{"formula": "hydrogen interstitial defect in a-In-Zn-O, In/Zn = 1/5", "xc": "r2SCAN", "remark": "a learned potential made the glass; not checked against measurements; some of its traps are shallow in r2SCAN, and may ionise in a larger cell", "standard deviation across sites of the energy of a hydroxyl next to two trapped electrons relative to the hydride in charge state -1 [eV]": 0.44}
{"formula": "interstitial H in amorphous In-Ta oxide (In:Ta = 5:1)", "xc": "HISS", "remark": "a learned potential made the glass; not checked against measurements; some of its traps are shallow in r2SCAN, and may ionise in a larger cell", "standard deviation across sites of the energy of a hydroxyl next to two trapped electrons relative to the hydride in charge state -1 [eV]": 0.48}